Calculated properties

| Crystal | System | Functional | Remark | Atoms-in-molecules (AIM) charge on W in the ground state [e] | net Bader charge of the core-ionized tungsten atom, core-hole charge included [e] |
|---|---|---|---|---|---|
| clean W(110) | surface W atom (bonded to 10 W, and to Cl and Ti of the adsorbate; 0.1 Å above the adsorbate-free surface's top heavy atom; one of 2 alike) beside the adsorbed product of the step TiCl3* → TiCl2* + Cl* (earlier: TiCl4 dissociates at its bond to Cl), coverage 0.88 per nm² | r2SCAN on r2SCAN+rVV10 geometries | the product may have lower forms | 0.19 | -0.41 |